DFT results

When a (12$\bar{3}$2)-oriented surface of Au$_{6}$Zn$_{8}$Sn intermetallic (space group R$\bar{3}$) (slab: large) is calculated with BEEF-vdW, on RPBE's structures, the adsorption energy of Cl by BEEF-vdW is -1.02 eV, the adsorption energy of OH by BEEF-vdW is -0.22 eV and the adsorption energy of Cl less that of OH by BEEF-vdW is -0.80 eV.

We ran BEEF-vdW, on RPBE's structures on a (100)-oriented surface of Mg$_{4}$Rh$_{3}$Zn intermetallic (space group I4/mmm) (slab: large) and found that its adsorption energy of Cl by BEEF-vdW is -1.64 eV, its adsorption energy of OH by BEEF-vdW is -1.12 eV and its adsorption energy of Cl less that of OH by BEEF-vdW is -0.52 eV.

When a (10$\bar{1}$0)-oriented surface of Mg$_{7}$In$_{4}$ intermetallic (space group P$\bar{6}$m2) is calculated with BEEF-vdW, on RPBE's structures, the adsorption energy of Cl by BEEF-vdW is -2.15 eV.